Simulation summary

| crystal | case | method | remark | desorption rate constant at 200 °C, log10(k/s⁻¹) | desorption rate constant at 300 °C, log10(k/s⁻¹) | desorption rate constant at 400 °C, log10(k/s⁻¹) |
|---|---|---|---|---|---|---|
| MoOBr$_{4}$(ads) on Mo(321) | - | detailed balance with unit sticking on optB88-vdW//rev-vdW-DF2 | the same calculation in rev-vdW-DF2 missed its lab check on binding energies; some starts fell apart, so it may be short-lived | -51.1 | -39.2 | -30.8 |
| atomic I adsorbed on Si-terminated NbSi2(10-12) | - | detailed balance with unit sticking on RPBE//rev-vdW-DF2 | the same calculation in rev-vdW-DF2 missed its lab check on binding energies | -9.5 | -5.4 | -2.5 |
| atomic Br adsorbed on Si-terminated HfSi(210) (axes b < c < a) | - | detailed balance with unit sticking on r2SCAN+rVV10//rev-vdW-DF2 | the same calculation in rev-vdW-DF2 missed its lab check on binding energies | -24.0 | -17.4 | -12.8 |
| Al(CH3CH(CH2)CH3)2(iPr-amd) adsorbed on Al-terminated θ-CuAl2(001) | iPr-amd: N,N'-diisopropylacetamidinate | detailed balance with unit sticking on r2SCAN+rVV10//rev-vdW-DF2 | the same calculation in rev-vdW-DF2 missed its lab check on binding energies | 7.8 | 9.7 | 11.0 |
| CH$_{2}$F$_{2}$(ads) on Ir(211) | - | detailed balance with unit sticking on optB88-vdW//rev-vdW-DF2 | the same calculation in rev-vdW-DF2 missed its lab check on binding energies | 11.8 | 12.2 | 12.5 |
| MoOBr surface species on an MoSi$_{2}$(112) slab (tetragonal, Si-terminated) | - | detailed balance with unit sticking on r2SCAN+rVV10//rev-vdW-DF2 | the same calculation in rev-vdW-DF2 missed its lab check on binding energies | -42.4 | -31.8 | -24.3 |
| Ni/Si-terminated NiSi(111) with adsorbed Ni(PF$_{3}$)$_{4}$ | - | detailed balance with unit sticking on optB88-vdW//rev-vdW-DF2 | the same calculation in rev-vdW-DF2 missed its lab check on binding energies | 10.4 | 11.6 | 12.4 |
| N/Ti-terminated TiN(100) with adsorbed TiF$_{3}$ | - | detailed balance with unit sticking on r2SCAN+rVV10//rev-vdW-DF2 | the same calculation in rev-vdW-DF2 missed its lab check on binding energies | -12.4 | -7.1 | -3.4 |
| WF$_{4}$ surface species on an WSi$_{2}$(112) slab (tetragonal, Si-terminated) | - | detailed balance with unit sticking on r2SCAN+rVV10//rev-vdW-DF2 | the same calculation in rev-vdW-DF2 missed its lab check on binding energies; some starts fell apart, so it may be short-lived | -11.7 | -6.7 | -3.3 |
| AlH$_{2}$(N(CH$_{3}$)$_{2}$) adsorbed on Al/Sc-terminated Al$_{3}$Sc(111) | - | detailed balance with unit sticking on RPBE//rev-vdW-DF2 | the same calculation in rev-vdW-DF2 missed its lab check on binding energies | 7.0 | 8.9 | 10.2 |
| Al(CH$_{3}$)I$_{2}$(ads) on Cu(111) | - | detailed balance with unit sticking on rev-vdW-DF2 | this method missed its lab check on binding energies | -6.0 | -2.1 | 0.7 |
| N$_{2}$(ads) on Rh(111) | - | detailed balance with unit sticking on r2SCAN+rVV10//rev-vdW-DF2 | the same calculation in rev-vdW-DF2 missed its lab check on binding energies; the slab's lower magnetic state isn't used | 7.8 | 9.0 | 9.9 |
| SiClF$_{3}$/δ-Ni$_{2}$Si(100) (Ni-terminated, axes b < a < c) | - | detailed balance with unit sticking on optB88-vdW//rev-vdW-DF2 | the same calculation in rev-vdW-DF2 missed its lab check on binding energies | 10.7 | 11.5 | 12.1 |
| SiCl$_{3}$OC(CH$_{3}$)(CHC(CH$_{3}$)(O))* on Si-terminated IrSi(011) (b < a < c setting) | - | detailed balance with unit sticking on optB88-vdW//rev-vdW-DF2 | the same calculation in rev-vdW-DF2 missed its lab check on binding energies; a lower, chelated state may have been missed | -5.1 | -0.9 | 2.1 |
| AlH2(CH3) adsorbed on Al/Co-terminated CoAl(110) | - | detailed balance with unit sticking on RPBE//rev-vdW-DF2 | the same calculation in rev-vdW-DF2 missed its lab check on binding energies | -16.1 | -10.5 | -6.6 |
| SiO/NiSi$_{2}$(111) (Si-terminated) | - | detailed balance with unit sticking on r2SCAN+rVV10//rev-vdW-DF2 | the same calculation in rev-vdW-DF2 missed its lab check on binding energies | -14.4 | -9.0 | -5.2 |
| MoCl$_{4}$/Mo$_{5}$Si$_{3}$(110) (Si-terminated) | - | detailed balance with unit sticking on r2SCAN+rVV10//rev-vdW-DF2 | the same calculation in rev-vdW-DF2 missed its lab check on binding energies; a bond is so stretched that an adsorbate may be little more than its pieces; some starts fell apart, so it may be short-lived | -18.0 | -11.6 | -7.2 |
| Ru(acac)2(CO)2 adsorbed on Ru/Si-terminated CsCl-type RuSi(110) | acac: acetylacetonate | detailed balance with unit sticking on rev-vdW-DF2 | this method missed its lab check on binding energies | 10.6 | 12.4 | 13.6 |
| SiBrCl$_{3}$/TaSi$_{2}$(10$\bar{1}$2) (Si-terminated) | - | detailed balance with unit sticking on r2SCAN+rVV10//rev-vdW-DF2 | the same calculation in rev-vdW-DF2 missed its lab check on binding energies | 12.3 | 13.0 | 13.4 |
| SiH$_{3}$Br on the Si-terminated C49-TiSi$_{2}$(021) surface (a < c < b) | - | detailed balance with unit sticking on rev-vdW-DF2 | this method missed its lab check on binding energies; some starts fell apart, so it may be short-lived | 13.0 | 13.4 | 13.8 |
| PH$_{3}$(ads) on Ru(0001) | - | detailed balance with unit sticking on RPBE//rev-vdW-DF2 | the same calculation in rev-vdW-DF2 missed its lab check on binding energies; some starts fell apart, so it may be short-lived | 4.9 | 6.6 | 7.9 |
| CHCNH2 adsorbed on Co(0001) | - | detailed balance with unit sticking on RPBE//rev-vdW-DF2 | the same calculation in rev-vdW-DF2 missed its lab check on binding energies | -4.3 | -0.5 | 2.2 |
| CH$_{2}$CHOH(ads) on Pt(111) | - | detailed balance with unit sticking on rev-vdW-DF2 | this method missed its lab check on binding energies | 2.0 | 4.7 | 6.5 |
| CH$_{3}$I(ads) on W(110) | - | detailed balance with unit sticking on RPBE//rev-vdW-DF2 | the same calculation in rev-vdW-DF2 missed its lab check on binding energies | 10.2 | 11.0 | 11.5 |
| Rh(CH$_{2}$CHCH$_{2}$)(CO)$_{2}$ adsorbed on Si-terminated MnP-type RhSi(011) (axes b < a < c) | - | detailed balance with unit sticking on rev-vdW-DF2 | this method missed its lab check on binding energies | -9.9 | -4.8 | -1.2 |
| CH$_{3}$NH$_{2}$(ads) on TiSi(210) (Si-term., b < c < a) | - | detailed balance with unit sticking on optB88-vdW//rev-vdW-DF2 | the same calculation in rev-vdW-DF2 missed its lab check on binding energies | 2.4 | 4.8 | 6.5 |
| Al(C$_{2}$H$_{5}$)Cl$_{2}$/Al$_{3}$Ta(110) (Al-terminated) | - | detailed balance with unit sticking on r2SCAN+rVV10//rev-vdW-DF2 | the same calculation in rev-vdW-DF2 missed its lab check on binding energies | -5.0 | -1.0 | 1.7 |
| CH3 adsorbed on Mo/N-terminated β-Mo2N(001) | - | detailed balance with unit sticking on RPBE//rev-vdW-DF2 | the same calculation in rev-vdW-DF2 missed its lab check on binding energies | -0.2 | 2.6 | 4.6 |
| TaI3 adsorbed on N-terminated ε-TaN(10-11) | - | detailed balance with unit sticking on RPBE//rev-vdW-DF2 | the same calculation in rev-vdW-DF2 missed its lab check on binding energies; some starts fell apart, so it may be short-lived | -29.6 | -21.1 | -15.2 |
| HCHO/CoSi$_{2}$(111) (Si-terminated) | - | detailed balance with unit sticking on optB88-vdW//rev-vdW-DF2 | the same calculation in rev-vdW-DF2 missed its lab check on binding energies | 5.3 | 7.4 | 8.8 |